r2SCAN+U gives Cs1 Mo2 O11 P2 (#14) a 2p orbital population per O atom (occupied states) of 4.9 and a DOS-weighted average of E − E$_{VBM}$ over occupied O 2p states of -3.80 eV.